Calculated properties

Bi5 Pb1 (space group P-62m) (P = 3 GPa) was studied in r²SCAN, where its V/N equals 29.6 Å3/atom.